Hf0.5Zr0.5O2 + 12.5 at.% B (cation basis), orthorhombic Pbca, antipolar, with 3.12% of O sites empty to balance the dopant charge, fully relaxed Hf14Zr14B4O62 supercell, one special quasi-random structure
functional: r2SCAN+rVV10
remark: not checked against measurements
shortest axis of the pseudocubic unit cell: 5.021 angstrom
intermediate axis length of the pseudocubic unit cell: 5.085 angstrom
long-axis lattice parameter of the pseudocubic cell: 5.203 angstrom

a-Si3N4 with 4.3 NH2/nm² and 4.3 NH/nm², reaction [C2H4S2]H* + MoO2Cl2 → [C2H4S2]MoO2Cl* + HCl at a full inhibitor layer of 1,2-ethanedithiol (bound by ethanedithiol + NH2* → C2H5S2* + NH3; 3.4 per nm²), less one molecule per cell,, 1.16 nm² supercell, gas pressure 10 Pa
functional: transition-state theory on rev-vdW-DF2//r2SCAN+rVV10
remark: not checked against measurements; its edge-sharing tetrahedra may be unusually reactive; one patch of a glass that a learned potential made; the reference layer relaxed to a lower form; the slab has a lower form; with estimated vibrations
lg(r_net / s⁻¹) per site, competing pathways excluded, T = 250 °C: -2.7
lg(r_net / s⁻¹) per site, competing pathways excluded, T = 400 °C: -2.2
lg(r_net / s⁻¹) per site, competing pathways excluded, T = 550 °C: -1.9

gas-phase dissociation Ru(allyl)Br(CO)2⁺ → Ru(allyl)(CO)2 + Br⁺
functional: ωB97M-V//ωB97X-D3(BJ)
remark: not checked against measurements
dissociation energy D_0: 6.16 eV

clean W(110) vs. amorphous SiO2 with 4.1 OH/nm², initial uptake of MoOCl4 after the inhibitor aniline (100 Pa; a layer with a one-molecule gap in each cell wherever it stays), precursor pressure of 10 Pa
functional: transition-state theory on r2SCAN+rVV10 (no better than guessing on published processes)
remark: this method missed its lab check on sticking probabilities; first steps on ideal surfaces, not a film's selectivity; one patch of a glass that a learned potential made; the slab has a lower form; this approach missed its lab check on selectivity; uptake on W(110) may be too high
log10(R_W(110)/R_SiO2) for uptake at 250 °C: 1.2
log10(R_W(110)/R_SiO2) for uptake at 400 °C: 1.8
log10(R_W(110)/R_SiO2) for uptake at 550 °C: 2.3

(CF3)2CHOH → (CF3)2COH + H (gas phase), parent molecule: hexafluoroisopropanol
functional: PBE0-D3(BJ)//ωB97X-D3(BJ)
remark: not checked against measurements
bond dissociation energy D_0: 3.86 eV

amorphous InGaZnO4 with a low mass density of 4.75 g cm⁻³, O atom (bonded to 1 In, 1 Ga and 1 Zn at 1.84 to 2.09 Å), quenched, defect-free, sample ID 3
functional: HSE06 on r2SCAN geometries
remark: such values missed their lab check; a learned potential made the glass
¹⁷O quadrupolar coupling constant C_Q: 4.82 MHz

Al(C2H5)3Cl dissociation into Al(C2H5)2Cl and C2H5 on the Al-terminated (110) surface of γ-TiAl
functional: r2SCAN+rVV10//rev-vdW-DF2
remark: this method puts whole depositions too far uphill; the slab's lower magnetic state isn't used
energy change of the surface reaction, each species adsorbed on its own: -0.55 eV

Rh adatom on freestanding 1H-MoS2 (monolayer, ε = 6% biaxial tension) with one S vacancy on each side, nearest to each other
functional: HSE06+rVV10 on r2SCAN+rVV10 geometries
remark: not checked against measurements; assumes that the spin changes freely; leaving the opening costs more
barrier to cross the sheet from its landing position: 0.38 eV

α-cristobalite SiO2(101) slab with a surface concentration of 4.9 F atoms per nm², ligand transfer F* + In(CH3)3 → CH3* + InF(CH3)2, which hands CH3 to a top Si atom (originally bonded to 3 O and 1 F), surface area of 1.63 nm² per cell
functional: transition-state theory on HSE06-D3(BJ)//r2SCAN+rVV10
remark: r2SCAN+rVV10 missed its lab check on barriers
common logarithm of the reaction frequency per free site in s⁻¹ at 150 °C, gas supplied at 1 Torr: -6.9
common logarithm of the reaction frequency per free site in s⁻¹ at 250 °C, gas supplied at 1 Torr: -5.7
common logarithm of the reaction frequency per free site in s⁻¹ at 350 °C, gas supplied at 1 Torr: -4.9
log10 k (k in s⁻¹) at 150 °C, starting from the adsorbed state: -0.1
log10 k (k in s⁻¹) at 250 °C, starting from the adsorbed state: 2.0
log10 k (k in s⁻¹) at 350 °C, starting from the adsorbed state: 3.4

argutite (GeO2), oxygen monovacancy neighboring nitrogen incorporated on the oxygen sublattice, minimum-energy configuration at every charge state
functional: HSE
remark: its two charges lie on unlike sites or axes; not checked against measurements
trap level E_t − E_v (+/-): 3.15 eV
dε(+1/-1)/dP, referenced to the VBM: 2 meV/GPa
pressure dependence of the (+1/-1) level depth below E_C, d(E_C − E_T)/dP: 50 meV/GPa

gas-phase reaction In(MeCp)3 → In(MeCp)2 + MeCp
functional: CCSD(T)//PBE0-D3(BJ)
remark: not checked against measurements; a species has a lower, rearranged form
bond strength as the dissociation enthalpy at T = 298 K: 204.1 kJ/mol

amorphous In-Ga-Zn oxide (In:Ga:Zn = 1:1:2), Zn atom (bonded to 4 O; 3.21 Å from the defect) at an O vacancy holding one H (charge +1; as H on metal; the missing O was bonded to 2 Ga and 1 Zn; nearest metals Ga at 1.7 Å, Ga at 1.9 Å, Zn at 2.0 Å, In at 3.2 Å and Zn at 3.4 Å)
functional: r²SCAN
remark: not checked against measurements; a learned potential made the glass; without the cell's charged background, about 0.2 eV higher per unit of positive charge; with the core hole its sign may differ
Zn 1s binding energy shift in the initial-state approximation, relative to the Zn mean in the pristine film: 0.17 eV
initial-state ΔBE(Zn 1s) vs. the same atom without the defect: 0.18 eV

a-Ta2O5 with a surface OH coverage of 4.7 per nm², reaction O-H* + RuCpEt(CO)2 → O-Ru(C5H5)(CO)2* + C2H6 (RuCpEt(CO)2 = dicarbonyl(cyclopentadienyl)(ethyl)ruthenium), 1.27 nm² supercell, gas pressure 10 Pa
functional: transition-state theory on optB88-vdW//r2SCAN+rVV10
remark: r2SCAN+rVV10 missed its lab check on sticking probabilities; one patch of a glass that a learned potential made; the slab has a lower form
Arrhenius E_a of the reaction from the adsorbed state at 250 °C: 0.98 eV
log10 of the forward rate constant from the adsorbed state (s⁻¹) at 250 °C: 3.1
log10 of the rate constant of the reverse reaction in s⁻¹ at 250 °C: -2.5
log10 of the reaction probability at 250 °C: -3.7

atomic O on the bare (110) face of rutile SnO2, coverage of 0.78 nm⁻²
functional: rev-vdW-DF2//r2SCAN+rVV10
remark: not checked against measurements; depends on the slab's thickness
adsorption energy (negative if bound): -2.60 eV
E(adsorbate/surface) − E(surface) − ½E(O2): 0.48 eV

diamond cubic Si (Fd-3m), osmium at an interstitial site, charge: -1 e, spin state: S = 1/2, approximate point group: -42m (D_2d)
functional: r2SCAN on HSE06 geometries
net unpaired spin on all osmium atoms combined: 0.41 electrons
net unpaired spin on all silicon atoms combined: 0.59 electrons

gaseous Al(tBu)Cl2⁻, doublet, anion of: (tert-butyl)dichloroaluminium
functional: ωB97X-D3(BJ)
Hirshfeld charge q(Al): 0.13 e
net Hirshfeld charge on the tert-butyl fragment: -0.41 e
Hirshfeld charge per Cl atom: -0.36 e
Al Hirshfeld spin population: 0.73
Hirshfeld spin population on the tert-butyl ligand: 0.14
spin population (Hirshfeld) of each chlorine atom: 0.07